compound; symmetry; functional; smallest principal static dielectric constant
O₄SeTe; P2₁; r²SCAN+rVV10; 20.90